{"formula": "BSb", "sg": "Fmm2", "case": "two-dimensional structure, 2L", "xc": "rev-vdW-DF2", "remark": "doubtful: the cell's symmetry or starting geometry may have kept it from a lower structure", "electron work function [eV]": 4.5}